* amorphous Ga-Zn mixed oxide with a molar Ga-to-Zn ratio of 1:1, O atom (bonded to 2 Ga and 2 Zn; 2.57 Å from the defect) at an O vacancy with one H 2.5 Å away (charge -1; as H on metal; the missing O was bonded to 1 Ga and 2 Zn; the metals nearest to the vacant site are Ga at 1.6 Å, Zn at 1.7 Å, Zn at 2.2 Å, Ga at 2.9 Å and Ga at 3.3 Å): r2SCAN meta-GGA (remark: such values missed their lab check; a learned potential made the glass; metals trap two of the electrons) quadrupole coupling C_Q of ¹⁷O 2.02 MHz, field-gradient asymmetry η 0.43
* Ti2N [P42/mnm], Br migration by the interstitial mechanism: RPBE on rescaled r2SCAN geometries (remark: not checked against measurements; the small cell strains the saddle, raising its energy) migration barrier for diffusion in three dimensions (without zero-point energy) 2.15 eV, migration barrier for diffusion in three dimensions (with zero-point energy from r2SCAN) 2.14 eV
* gas-phase protolysis Ru(acac)2(CO)2 + HCl → Ru(acac)Cl(CO)2 + Hacac, Hacac: acetylacetone (enol), acac: acetylacetonate: transition-state theory with Eckart tunneling on PW6B95-D3(BJ)//ωB97X-D3(BJ) (ωB97X-V for some structures) (remark: the same calculation in ωB97M-V missed its lab check on rates) log10 of the rate constant in cm³ molecule⁻¹ s⁻¹ (100 °C, high-pressure limit) -23.4, log10 of the rate constant in cm³ molecule⁻¹ s⁻¹ (200 °C, high-pressure limit) -21.2, log10 of the rate constant in cm³ molecule⁻¹ s⁻¹ (300 °C, high-pressure limit) -19.8, log10 of the rate constant in cm³ molecule⁻¹ s⁻¹ (400 °C, high-pressure limit) -18.8
* unmodified cobalt (0001), ordered monolayer of the alkyne C20H38 (R-C≡CH → RCC* + ½ H2, R = octadecyl), surface density 4.76 molecules per nm², 1 in each cell: optB88-vdW on rev-vdW-DF2 geometries (remark: not checked against measurements) reaction energy per molecule (from the uncoated surface and the gas, negative if favourable) -3.92 eV
* C [Fd-3m], Si on C's site at the Frank partial of interstitial type, Burgers vector 1/3⟨111⟩, line along ⟨110⟩, fault plane (111), core structure: 5/7 ring, with every atom fourfold, one defect per 10.1 Å of line: HSE06 on r2SCAN geometries (remark: the same calculation in r2SCAN missed its lab check in Si) binding energy to the dislocation (positive if they attract, Fermi level 0.15 eV above the valence band) 3.41 eV, binding energy to the dislocation (positive if they attract, Fermi level 4.24 eV above the valence band) 3.41 eV
* cuprite (cuprous oxide), Cl atom occupying an O lattice site, total spin moment of 1 μB in the 0 charge state and 0 μB in the -1 charge state, with a metastable structure in the 0 charge state: DD-r2SCAN (remark: it has rearranged away from the named sites; one charge is never the lowest (negative U); from an extrapolated curve; such barriers missed their lab check, and real ones can be far lower) classical capture barrier from the configuration-coordinate curves (hole capture at charge -1) 1.05 eV
* reaction CO* → C* + O* on Al/Cu-terminated θ-CuAl2(101): optB88-vdW//rev-vdW-DF2 (remark: not checked against measurements; the surface itself rearranges) reaction energy (each species adsorbed separately) -1.73 eV
* the reaction Si2H6* → SiH3SiH2* + H* on Si-terminated NiSi2(111) precovered with 7.8 CO per nm², 1.15 nm² cell: optB88-vdW//rev-vdW-DF2 (remark: the same calculation in rev-vdW-DF2 missed its lab check on clean surfaces' barriers; the layer has a lower arrangement that the search missed; the surface itself rearranges; counts from the reactant's rearranged layer; the top may be too high, as its layer is in a higher form than the reactant's; the layer is metastable; only an estimate, as no saddle converged) energy of the transition state less that on the clean surface, both relative to the gas -0.21 eV